Computed values

Formula  Space group  System  Theory  Calculated band gap [eV]  expt.
YHOSe(100) surface  #11  5.1 Å thick film  r²SCAN  2.98  -
KCaAs  P4/nmm  -  r²SCANh  2.31  -
AuCuSi  F-43m  (110) surface, 10.1 Å film  vdW-DF3-opt1  0.00  -
ordered Cu2ZnSnSe1.5S0.5Te2  #8  -  HSE06  0.29  -
Au3Al2(100) surface  #62  6.0 Å thick film  r²SCAN  0.00  -
MgPd2Cu  #225  -  r²SCAN+SOC  0.00  -
ordered Cd0.75Hg0.25S0.75Se0.25  #8  -  HSE06  1.41  -
Mo4BSi(101) surface  #124  7.4 Å thick film  HSE06  0.00  -
TiCl2  Fmm2  sheet, 3 layers  MS1  0.96  -
La2PtAs2(10-10) surface  #194  11.3 Å thick film  HSE06  0.00  -
LaRhSi2  P21/m  (100) surface, 8.8 Å film  optB88-vdW  0.00  bulk LaRhSi2 (oC16 (CeNiSi2 type), Cmcm): band gap = 0 eV (a metal, no gap)
Ca3V2O7  #139  -  HSE06  0.00  -
Mg4Pt2Ga3(001) surface  #12  10.9 Å thick film  HSE06  0.00  -
HfSnS4  #15  nanosheet, 1 ML  rVV10  1.00  -
HfZrCoNi(110) surface  #38  3.8 Å thick film  PBEsol  0.00  -
YMn2Ge2  I4/mmm  (100) surface, 3.9 Å film  PBEsol  0.00  -
RhSb  -  (001) thin film, thickness ≈ 10 Å, As substituted for the outermost Sb  HSE06  0.00  -
SrYAgSSe2(110) surface  #63  11.8 Å thick film  HSE03  2.37  -
tin dioxide(001) surface  #62  11.3 Å thick film  PBEsol+D3  1.61  bulk SnO2 (phase not stated): band gap = 3.6 eV (bulk, approximate)
Ti4In  -  (010) thin film, t_film ≈ 8 Å, surface ∥ parent {001}_tet, Tl replacing the outermost In  r²SCAN  0.00  -
NbMoCo4(10-10) surface  #164  12.1 Å thick film  HSEsol  0.00  -
Ca2Ti3O8  C2/m  (110) surface, 5.2 Å film  BEEF-vdW  2.96  -
MgAgAs-type TmAuSn  -  -  PBEsol+SOC  0.00  -
dihafnium silicide  #189  -  rev-vdW-DF2  0.00  -